[HSE06+D3] 4H-tin disulfide, neutral vacancy on the sulfur sublattice: change in net spin moment caused by a single vacancy = 0.00 Bohr magnetons
[DFT (r2SCAN)] Sc3AlN2 (P63/mmc), neutral N vacancy: change in net spin moment caused by a single vacancy = 0.00 Bohr magnetons
[hybrid DFT (HSE06)] BaNb2O6 (C2221), neutral O vacancy: change in net spin moment caused by a single vacancy = 0.00 Bohr magnetons
[r2SCAN+rVV10] monoclinic AsSe2 (No. 5), neutral vacancy on the selenium sublattice: change in net spin moment caused by a single vacancy = 0.00 Bohr magnetons